First-principles data

DFT (r2SCAN) run on tetragonal Cs₂TeCl₄I₂ (I4/mmm), (1 0 1) facet, thickness t = 6.3 Å finished: E_surf = 0.06 J m-2
vdW-DF2 run on tetragonal GeSiC (I4₁md), (1 0 0) facet, thickness t = 10.0 Å (remark: doubtful: it includes the strain energy of another functional's geometry) finished: E_surf = 0.84 J m-2
DFT (LDA) run on hexagonal GaPdMg (P6̄2m), (101̄0) facet, thickness t = 21.3 Å (remark: doubtful: it includes the strain energy of another functional's geometry) finished: E_surf = 1.27 J m-2
EAM (force field) run on Fe3Pt2Ni (C2/m), (100) surface, 19.2 Å film finished: E_surf = 2.56 J m-2